Calculated properties

P4mm PbTiO3(100) on Fm-3m CaS(100) by r2SCAN+rVV10 with HSE06 band edges => valence band lineup (film measured from the substrate) -1.06 eV, conduction band lineup (film measured from the substrate) -1.59 eV
I4/mcm AgAuF4(110) on I-42d CuInS2(110) by r2SCAN+rVV10 => W_sep 0.847 J/m2, shortest nearest-neighbor distance across the interface 2.17 Å, potential step due to the interface dipole 0.142 eV